{"formula": "W9MgO24", "sg": "R3", "xc": "r2SCAN+U", "remark": "the magnetic order is undecided", "magnetization M [Bohr magnetons per atom]": 0.1}
{"formula": "ZnY2S4", "sg": "Pnma", "xc": "r2SCAN meta-GGA", "ΔEf [eV/atom]": -2.0}
{"formula": "Sc2FeCuO5", "sg": "P-6m2", "xc": "r2SCAN+U", "bulk modulus K [GPa]": 173}
{"formula": "SnHgNa2", "sg": "Cmcm", "case": "temperature: 300, doping: 20", "xc": "r2SCAN with spin-orbit coupling", "conductivity effective mass at an electron concentration of 10²⁰ cm⁻³ and 300 K [m_0]": 0.38, "conductivity effective mass at a hole concentration of 10²⁰ cm⁻³ and 300 K [m_0]": 0.32}
{"formula": "HfIn2GeTe6", "sg": "C2", "xc": "r2SCAN+rVV10", "volume [Å^3/atom]": 33}
{"formula": "Ga4Fe2Li", "sg": "P4/mmm", "xc": "r2SCAN meta-GGA", "maximum local magnetic moment [Bohr magnetons]": 2.55, "volume magnetization μ0M [T]": 0.00, "absolute DOS spin polarization at EF [%]": 0.00, "energy by which FM order is favored over the best competing order [meV per magnetic atom]": -119}
{"formula": "NiCu3O6", "sg": "R-3m", "xc": "r2SCAN+U", "magnetization M [Bohr magnetons per atom]": 0.1}
{"formula": "antiperovskite HgMn3N", "xc": "r2SCAN meta-GGA", "volume [Å^3/atom]": 14}
{"formula": "Hf2PNSe", "sg": "R3m", "xc": "r2SCAN+rVV10", "density [g/cc]": 8.91, "decomposition energy (negative if stable) [meV/atom]": 145, "cohesive energy of the solid [eV/atom]": 6.39, "total density of states (TDOS) at EF [per eV per atom]": 0.22}
{"formula": "GaIr7Fe6", "sg": "R-3", "xc": "r2SCAN meta-GGA", "ΔEf [eV/atom]": -0.2}
{"formula": "Ba2CuO5B", "sg": "P6_3/m", "xc": "r2SCAN meta-GGA", "ΔEf [eV/atom]": -2.2}
{"formula": "LaCoNi4", "sg": "P6/mmm", "xc": "r2SCAN meta-GGA", "ΔEf [eV/atom]": -0.1, "experiment": "LaCoNi4 (CaCu5 type, P6/mmm): formation enthalpy -147.3 kJ/mol (298 K)"}
{"formula": "GeAs4Te7", "sg": "P-3m1", "xc": "G0W0 from HSE06 with spin-orbit coupling", "E_inv (G0W0, negative for inverted bands) [eV]": 0.41, "energy margin of the class assignment at the G0W0 level [eV]": 0.41, "persistent inversion energy in the single-shot GW approximation [eV]": 0.41}
{"formula": "CaFeAs2", "sg": "P21/m", "xc": "GGA-PBEsol", "ΔEf [eV/atom]": -0.7}
{"formula": "LiHf4B6", "sg": "P-6m2", "xc": "r2SCAN meta-GGA", "volume [Å^3/atom]": 12}
{"formula": "NbCrF6", "sg": "I4/mmm", "xc": "r2SCAN+U", "bulk modulus K [GPa]": 66}
{"formula": "Mo4Nb3Ba6O21", "sg": "R-3", "xc": "r2SCAN meta-GGA", "density [g/cc]": 6.51, "decomposition energy (negative if stable) [meV/atom]": 26, "cohesive energy of the solid [eV/atom]": 6.18}
{"formula": "SnHgLi2Se4(230) surface", "sg": "Pmn2_1", "xc": "r2SCAN+rVV10", "E_surf [J/m^2]": 0.3}
{"formula": "LiAlSe2O8", "sg": "C2/m", "xc": "AFQMC on cohesion (against r2SCAN)", "cohesive energy correction ΔE_coh from AFQMC [eV/atom]": 0.01}
{"formula": "Ca2SbN3", "sg": "C2/m", "xc": "r2SCAN meta-GGA", "shear modulus μ [GPa]": 98, "Young's modulus (Y) [GPa]": 237}
{"formula": "strontium zincate", "sg": "Pnma", "xc": "r2SCAN+U", "density [g/cc]": 5.59}
{"formula": "Au3SeF", "sg": "P-1", "xc": "r2SCAN+rVV10", "density [g/cc]": 12.07, "decomposition energy (negative if stable) [meV/atom]": 51, "cohesive energy of the solid [eV/atom]": 3.44, "total density of states (TDOS) at EF [per eV per atom]": 0.14}
{"formula": "CoErGe", "sg": "P-62m", "xc": "PBEsol+DMFT at 600 K with a fixed double counting, paramagnetic", "remark": "4f levels left out; 4f moments left out", "Eg (DMFT, paramagnetic) [eV]": 0.0, "DMFT mass enhancement": 2.00, "linear specific-heat coefficient γ (DMFT, per f.u.) [mJ/(mol K²)]": 9.1, "largest instantaneous local magnetic moment along one axis from DMFT [Bohr magnetons]": 1.56, "maximum persistent local moment μ_loc (one Cartesian component, paramagnetic DMFT) [Bohr magnetons]": 0.60}
{"formula": "WMg2Se5", "sg": "Pnnm", "xc": "r2SCAN+rVV10", "calculated energy band gap [eV]": 0.6}
{"formula": "Ni6Ir", "sg": "P63/m", "xc": "r2SCAN meta-GGA", "maximum local magnetic moment [Bohr magnetons]": 0.84, "volume magnetization μ0M [T]": 0.81, "absolute DOS spin polarization at EF [%]": 76, "energy by which FM order is favored over the best competing order [meV per magnetic atom]": 51}
{"formula": "AlN2O6F", "sg": "P2_1/c", "xc": "r2SCAN+rVV10", "density [g/cc]": 2.42, "decomposition energy (negative if stable) [meV/atom]": -17, "cohesive energy of the solid [eV/atom]": 4.38}
{"formula": "Mn2FeSe3", "sg": "P4/nmm", "case": "(001) surface", "xc": "r2SCAN meta-GGA", "E_surf [J/m^2]": 0.1}
{"formula": "SnBiCl5", "sg": "P2_1/c", "xc": "r2SCAN+rVV10", "volume [Å^3/atom]": 29}
{"formula": "YCr2As3", "sg": "P63/mmc", "xc": "r2SCAN+rVV10", "density [g/cc]": 6.12, "decomposition energy (negative if stable) [meV/atom]": 63, "cohesive energy of the solid [eV/atom]": 4.32, "total density of states (TDOS) at EF [per eV per atom]": 0.13}
{"formula": "Al4Ni9Ta3", "sg": "Pm-3m", "xc": "r2SCAN meta-GGA", "magnetization M [Bohr magnetons per atom]": 0.0}
{"formula": "PtZnAg2O4", "sg": "P2/c", "case": "no spin", "xc": "r2SCAN meta-GGA", "density [g/cc]": 8.66, "cohesive energy of the solid [eV/atom]": 3.81}
{"formula": "Fe6Sc3YSi2", "sg": "P3m1", "xc": "r2SCAN meta-GGA", "density [g/cc]": 5.66, "decomposition energy (negative if stable) [meV/atom]": 37, "cohesive energy of the solid [eV/atom]": 4.84, "total density of states (TDOS) at EF [per eV per atom]": 0.16}